DFT results

| Formula | Symmetry | System | Theory | Remark | Oxygen-17 hyperfine interaction tensor eigenvalue closest to zero [MHz] | Intermediate-magnitude principal value of the ¹⁷O hyperfine tensor [MHz] | ¹⁷O HFC principal value Aii (greatest in magnitude) [MHz] | Core correction A1c to the ¹⁷O Fermi-contact hyperfine coupling [MHz] |
|---|---|---|---|---|---|---|---|---|
| alpha-quartz SiO₂ | - | Al_{Si}–F_{O} center, charge +1, spin 1/2, about C1 symmetry, nucleus: O with 2 Si at 1.60 to 1.63 Å, 2.53 Å from the atom with the most spin | HSE06 | HSE06, which gave the structure, may spread the hole too far | 4.29 | 4.39 | -41.3 | 12.6 |
| sapphire (Al₂O₃) | - | La_{Al} defect, charge +2, spin 1, about C1 symmetry, nucleus: O with 4 Al at 1.86 to 1.99 Å, 2.57 Å from the atom with the most spin | HSE06 | - | 0.68 | 0.82 | -8.56 | 2.49 |
| β-Ga2O3 | C2/m | Cu on Ga's site, charge 0, spin 1, on the Ga site with 6 O at a mean 2.00 Å, about Cs symmetry, nucleus: O with 2 Ga at 1.83 Å and 1 Cu at 1.94 Å, 1.94 Å from the atom with the most spin | HSE06 | - | -29.3 | -29.6 | -58.1 | 6.94 |
| baddeleyite-type HfO₂ | - | v_{O}–v_{O} center, charge -1, spin 1/2, on the O site with 4 Hf at a mean 2.20 Å and the O site with 4 Hf at a mean 2.20 Å, about Ci symmetry, nucleus: O with 3 Hf at 2.04 to 2.13 Å, 3.69 Å from the atom with the most spin, mean of 2 alike | HSE06 | - | -2.76 | -2.79 | -4.40 | 0.22 |
| c-In₂O₃ | - | Nᵢ defect, charge +1, spin 1, about C1 symmetry, nucleus: O with 4 In at 2.16 to 2.26 Å, 2.78 Å from the atom with the most spin | HSE06 | - | -3.09 | -5.91 | -11.1 | 2.82 |
| hafnon (HfSiO₄) | - | Si_{Hf} defect, charge -1, spin 1/2, about C1 symmetry, nucleus: O with 1 Si at 1.61 Å and 1 Hf at 2.02 Å, 2.52 Å from the atom with the most spin | HSE06 | - | -16.7 | -16.7 | -30.8 | 3.31 |
| ordered Hf₀.₅Zr₀.₅O₂ | Pc, No. 7 | Si_{Hf} defect, polar orthorhombic phase, Hf and Zr in alternate (001) planes, charge -1, spin 1/2, about C1 symmetry, nucleus: O with 2 Zr at 2.08 to 2.13 Å and 1 Hf at 2.15 Å, 2.64 Å from the atom with the most spin | HSE06 | - | -40.3 | -40.4 | -53.1 | 2.61 |
| InGaZnO4 | P2/m | interstitial O, Ga and Zn ordered in rows, charge -1, spin 1/2, about Cs symmetry, nucleus: O with 1 Ga at 1.92 Å, 2 Zn at 1.95 to 1.96 Å and 1 O at 2.08 Å, part of the defect and with the most spin | HSE06 | this charge is never the stable one; the state is in doubt | 19.5 | 20.2 | -225 | 70.6 |
| monoclinic ZrO₂ | - | Cu_{Zr} defect, charge +1, spin 1, about C1 symmetry, nucleus: O with 1 Cu at 1.80 Å and 2 Zr at 2.10 to 2.23 Å, 2.6 Å from the atom with the most spin | HSE06 | a lower, rearranged state exists | -0.37 | 3.10 | -10.3 | 2.89 |
| ZnO | - | Ga_{Zn}–v_{Zn} center, charge 0, spin 1/2, about C1 symmetry, nucleus: O with 4 Zn at 1.96 to 1.99 Å, 3.01 Å from the atom with the most spin, the higher in isotropic coupling's size of 2 such | HSE06 | - | 1.45 | 1.52 | -15.8 | 4.79 |